Computed values

trigonal ordered WTiS3.5Se0.5 (space group P3m1, No. 156), under biaxial strain of -1.5% in the (0001) plane / DFT (LDA) / calculated band gap: 0.00 eV